Calculated properties

compound; space group; experiment; method; result
monoclinic Ca₄LuO(BO₃)₃; Cm; -; r2SCAN shifted to the HSE06 gap; "refractive index at 20° from [001] at a wavelength of 589 nm 1.72; refractive index at 589 nm for light polarized along b 1.74; real part of the refractive index at 589 nm with the electric field 31° off the a axis 1.75"
tetragonal Al₂CO; P4̄m2; Al2CO (hexagonal, P63mc): refractive index 2.11 (at 589 nm, in the basal plane), refractive index 2.16 (at 589 nm, along c); r2SCAN shifted to the HSE06 gap; "ordinary index no at 589 nm (E ⊥ c) 2.19; c-axis refractive index at 589 nm 2.45"